DFT results

Task: estimate the transition-state theory on ωB97M-V//r²SCAN+rVV10 result for the reaction Ge-H* + Hf(NEtMe)4 → Ge-Hf(NEtMe)3* + HNEtMe (Hf(NEtMe)4 = tetrakis(ethylmethylamido)hafnium) on Si0.5Ge0.5(100)-(2×1), with one H on each dimer atom (1.22 nm² cell, gas at 10 Pa) (remark: not checked against measurements; one random arrangement of the alloy).
Answer: log10 of the rate constant of desorption of the gaseous product in s⁻¹ (250 °C) 13.0

Q: What does r²SCAN+rVV10 give for H2 adsorbed on a full inhibitor layer of CF3COOH (bound by CF3COOH + OH* → C2O2F3* + H2O; 3.4 per nm²) on a-SiO2 with an OH site density of 4.1 sites/nm² (in-plane cell area 1.45 nm²) (remark: one patch of a glass that a learned potential made; the slab has a lower form)?
A: The change in the cell's dipole moment on adsorption (positive if its positive end points outward) is 0.01 e Å, the zero-point correction to the adsorption energy is 0.05 eV and the harmonic entropy of adsorption (250 °C, 1 bar) is -70 J/(mol K).

Task: estimate the transition-state theory on optB88-vdW//r²SCAN+rVV10 result for the reaction Rh(acac)3 → C15H20O6Rh* + H* (by C-H scission; Rh(acac)3 = tris(acetylacetonato)rhodium) at a full inhibitor layer of aniline (bound by aniline → C6H6N* + ½ H2; 1.9 per nm²) on clean Ru(0001) (A = 1.57 nm², P = 10 Pa) (remark: not checked against measurements; with estimated vibrations).
Answer: Arrhenius activation energy of the reaction from the adsorbed state (250 °C) 0.66 eV, log10 of the rate constant of the reaction from the adsorbed state in s⁻¹ (250 °C) 2.8, log10 of the reverse rate constant in s⁻¹ (250 °C) 5.5 and log10 of the reaction probability per collision (250 °C) -5.9

Task: estimate the transition-state theory on r²SCAN+rVV10 result for the reaction Ru(tmm)(CO)3 → Ru(CO)3* + tmm* (Ru(tmm)(CO)3 = tricarbonyl(trimethylenemethane)ruthenium) at a full inhibitor layer of p-toluidine (bound by toluidine → C7H8N* + ½ H2; 4.0 per nm²), less one molecule per cell, on clean Cu(111) (A = 1.48 nm², P = 10 Pa) (remark: not checked against measurements; from a constrained structure, not a true saddle; the inhibitors move aside, over an unknown barrier; the product can fall back, so it assumes a further step that takes 1 s; the top may be a constrained point on the way into the layer; with estimated vibrations).
Answer: log10 of the net rate per site in s⁻¹, ignoring competing reactions (150 °C) -8.8, log10 of the net rate per site in s⁻¹, ignoring competing reactions (250 °C) -9.6 and log10 of the net rate per site in s⁻¹, ignoring competing reactions (350 °C) -10.2

Task: estimate the transition-state theory on r²SCAN+rVV10 result for the reaction O-H* + Ti(NMe2)4 → O-Ti(NMe2)3* + HNMe2 (Ti(NMe2)4 = tetrakis(dimethylamido)titanium) on model Ru native oxide: disordered RuO2 overlayer on Ru(0001), 3.8 OH per nm² (A = 1.57 nm², P = 10 Pa) (remark: this method missed its lab check on sticking probabilities; a structure isn't fully relaxed; one patch of a glass that a learned potential made).
Answer: log10 of the reverse rate constant in s⁻¹ (250 °C) 7.0 and log10 of the reaction probability per collision (250 °C) 0.0

Q: What does transition-state theory on r²SCAN+rVV10 give for Si(NCO)4 adsorbed on a full inhibitor layer of aniline (bound by aniline → C6H6N* + ½ H2; 2.6 per nm²), less one molecule per cell, on clean Mo(110) (A = 1.54 nm², P = 10 Pa) (remark: not checked against measurements; with estimated vibrations)?
A: The log10 of the equilibrium fractional coverage by the intact molecule, ignoring reactions (250 °C) is 0.0.

Q: What does transition-state theory on r²SCAN+rVV10 give for MoCl5 adsorbed on a full inhibitor layer of aniline (bound by aniline + OH* → C6H6N* + H2O; 3.3 per nm²), less one molecule per cell, on hydroxylated (0001) surface of hexagonal La2O3 with 10.0 OH groups per nm² (in-plane cell area 1.20 nm²) (remark: not checked against measurements; the adsorbed precursor is ionized, so this holds only at about one per cell; the slab has a lower form; the surface has many forms, and lower ones may exist; with estimated vibrations)?
A: The Arrhenius activation energy of molecular desorption (400 °C) is 1.39 eV, the log10 of the prefactor of molecular desorption in s⁻¹ (400 °C) is 16.5, the log10 of the rate constant of molecular desorption in s⁻¹ (250 °C) is 3.2, the log10 of the rate constant of molecular desorption in s⁻¹ (400 °C) is 6.2 and the log10 of the rate constant of molecular desorption in s⁻¹ (550 °C) is 8.0.

Q: What does transition-state theory on rev-vdW-DF2//r²SCAN+rVV10 give for the reaction Ru(tmm)(CO)3 → Ru(tmm)(CO)2* + CO (Ru(tmm)(CO)3 = tricarbonyl(trimethylenemethane)ruthenium) at a full inhibitor layer of butanethiol (bound by BuSH + F* → C4H9S* + HF; 4.2 per nm²) on F-terminated amorphous HfO2 (6.7 F nm⁻²) (A = 1.19 nm², P = 10 Pa) (remark: not checked against measurements; a higher saddle may lie on the way; a surface atom is drawn up, over an unknown barrier; an unconfirmed saddle; one patch of a glass that a learned potential made; the slab has a lower form; with estimated vibrations)?
A: The log10 of the rate constant of the reaction from the adsorbed state in s⁻¹ (250 °C) is -16.8.

Task: estimate the rev-vdW-DF2//r²SCAN+rVV10 result for the reaction Ru(acac)3 → C15H20O6Ru* + H* (by C-H scission; Ru(acac)3 = tris(acetylacetonato)ruthenium) on clean W(110) (in-plane cell area 1.48 nm²) (remark: r2SCAN+rVV10 missed its lab check on barriers; a lower path may exist; crowded by its periodic images; the adsorbed molecule has a nearly broken bond).
Answer: activation barrier (from the adsorbed state) 1.90 eV

Task: estimate the rev-vdW-DF2//r²SCAN+rVV10 result for tricarbonyl(trimethylenemethane)ruthenium adsorbed on a full inhibitor layer of diethyl sulfide (bound by Et2S → C2H5S* + C2H5*; 2.2 per nm²), less one molecule per cell, on clean TiN(100) (in-plane cell area 1.78 nm²) (remark: not checked against measurements).
Answer: molecular adsorption energy (negative if bound) -0.90 eV

Task: estimate the RPBE//r²SCAN+rVV10 result for the reaction Hf(NEtMe)4 → Hf(NEtMe)3* + NEtMe* (Hf(NEtMe)4 = tetrakis(ethylmethylamido)hafnium) on clean NiAl(110) (in-plane cell area 0.92 nm²) (remark: r2SCAN+rVV10 missed its lab check on barriers; crowded by its periodic images).
Answer: activation barrier (from the adsorbed state) 0.73 eV and transition-state energy (relative to the separated reactants) 1.82 eV

Task: estimate the rev-vdW-DF2//r²SCAN+rVV10 result for tetrakis(dimethylamido)molybdenum adsorbed on a full inhibitor layer of acetic acid (bound by AcOH + OH* → C2H3O2* + H2O; 5.4 per nm²) on a-Al2O3 with an OH site density of 7.2 sites/nm² (in-plane cell area 1.11 nm²) (remark: not checked against measurements; one patch of a glass that a learned potential made; the reference layer relaxed to a lower form; the slab has a lower form).
Answer: molecular adsorption energy (negative if bound) -0.53 eV

Task: estimate the rev-vdW-DF2//r²SCAN+rVV10 result for the reaction RuCp2 → Ru(C5H5)* + C5H5* (RuCp2 = bis(cyclopentadienyl)ruthenium) on amorphous MoO3 surface bearing 4.1 OH groups per square nanometer, a model of the native oxide on Mo metal (in-plane cell area 1.46 nm²) (remark: r2SCAN+rVV10 missed its lab check on barriers; a higher saddle may lie on the way; a lower path may exist; a structure isn't fully relaxed; an electron probably moves on adsorption; one patch of a glass that a learned potential made; the adsorbed molecule is an ion; the path was followed in a higher electronic state; the saddle covers only part of the step).
Answer: activation barrier (from the adsorbed state) 2.79 eV

Q: What does transition-state theory on optB88-vdW//r²SCAN+rVV10 give for the reaction [C5H14NSi]* + Hf(NMe2)4 → NMe2* + [C5H14NSi]Hf(NMe2)3* (Hf(NMe2)4 = tetrakis(dimethylamido)hafnium) at a full inhibitor layer of (dimethylamino)trimethylsilane (bound by SiMe3(NMe2) → SiC5H14N* + ½ H2; 1.9 per nm²) on bare Ir(111) (1.59 nm² cell, gas at 10 Pa) (remark: not checked against measurements; with estimated vibrations)?
A: The log10 of the rate constant of the reaction from the adsorbed state in s⁻¹ (250 °C) is -12.0.

Q: What does transition-state theory on rev-vdW-DF2//r²SCAN+rVV10 give for bis(cyclopentadienyl)ruthenium adsorbed on Si(100)-(2×1), with one OH and one H on each dimer, and every OH on the same side of the row (1.18 nm² cell) (remark: not checked against measurements)?
A: The Arrhenius activation energy of molecular desorption (250 °C) is 0.66 eV, the log10 of the rate constant of molecular desorption in s⁻¹ (150 °C) is 8.7, the log10 of the rate constant of molecular desorption in s⁻¹ (250 °C) is 10.2, the log10 of the rate constant of molecular desorption in s⁻¹ (350 °C) is 11.2 and the log10 of the rate constant of molecular desorption in s⁻¹ (450 °C) is 11.9.

Q: What does transition-state theory on rev-vdW-DF2//r²SCAN+rVV10 give for tricarbonyl(trimethylenemethane)ruthenium adsorbed on GaN(0001) with a mixed 3:1 OH:H2O termination, one group on every top Ga atom (A = 1.05 nm², P = 10 Pa) (remark: not checked against measurements; the polar slab has an unscreened field; the slab has a lower form)?
A: The log10 of the equilibrium fractional coverage by the intact molecule, ignoring reactions (250 °C) is -9.9.

Q: What does transition-state theory on optB88-vdW//r²SCAN+rVV10 give for the reaction MoO2Cl* + H2 → MoHOCl(OH)* on wurtzite CoO(0001) with 5.7 bridging OH per nm² (a model of cobalt's native oxide), carrying the product of MoO2Cl2 → MoO2Cl* + Cl* (A = 1.40 nm², P = 10 Pa) (remark: not checked against measurements; other bonds change too; the product can fall back, so it assumes a further step that takes 1 s; this method nearly closes the oxide's gap; with estimated vibrations)?
A: The log10 of the net rate per site in s⁻¹, ignoring competing reactions (150 °C) is -15.5, the log10 of the net rate per site in s⁻¹, ignoring competing reactions (250 °C) is -14.4, the log10 of the net rate per site in s⁻¹, ignoring competing reactions (350 °C) is -14.0 and the log10 of the net rate per site in s⁻¹, ignoring competing reactions (450 °C) is -13.6.

Task: estimate the rev-vdW-DF2//r²SCAN+rVV10 result for the reaction Ru(dmbd)(CO)3 → Ru(dmbd)(CO)2* + CO (Ru(dmbd)(CO)3 = tricarbonyl(2,3-dimethylbutadiene)ruthenium) on β-Si3N4(0001) slab with coverages of 6.0 nm⁻² for Si-H and 6.0 nm⁻² for NH (in-plane cell area 1.50 nm²) (remark: r2SCAN+rVV10 missed its lab check on barriers).
Answer: activation barrier (from the adsorbed state) 2.36 eV and transition-state energy (relative to the separated reactants) 1.82 eV

Task: estimate the optB88-vdW//r²SCAN+rVV10 result for the reaction MoH(C5H5)2* + H2 → MoH2(C5H5)* + CpH on amorphous Ta2O5 with 4.7 OH per nm², carrying the product of O-H* + MoCp2H2 → O-MoH(C5H5)2* + H2 (1.27 nm² cell) (remark: not checked against measurements; one patch of a glass that a learned potential made; the precursor's own reaction is doubtful; the slab has a lower form).
Answer: activation barrier (from the adsorbed state) 1.99 eV, transition-state energy (relative to the separated reactants) 1.89 eV, reaction energy (from the separated reactants to the adsorbed products) 0.55 eV, reaction energy (from the separated reactants to the separated products) 2.11 eV, reaction energy (from the separated reactants to the separated products, with the surface annealed) 1.87 eV and desorption energy of the gaseous product 1.55 eV

Q: What does transition-state theory on r²SCAN+rVV10 give for the reaction O-H* + MoCl5 → O-MoCl4* + HCl on hydroxylated wz-ZnO(0001) slab with a bridging OH surface density of 5.6 nm⁻² (A = 1.08 nm², P = 10 Pa) (remark: this method missed its lab check on sticking probabilities; a higher saddle may lie on the way; includes a rearrangement of the surface; the polar slab has an unscreened field; the saddle may be that of another motion; with estimated vibrations)?
A: The log10 of the net rate per site in s⁻¹, ignoring competing reactions (150 °C) is -6.0, the log10 of the net rate per site in s⁻¹, ignoring competing reactions (250 °C) is -2.3, the log10 of the net rate per site in s⁻¹, ignoring competing reactions (350 °C) is 0.2 and the log10 of the net rate per site in s⁻¹, ignoring competing reactions (450 °C) is 2.0.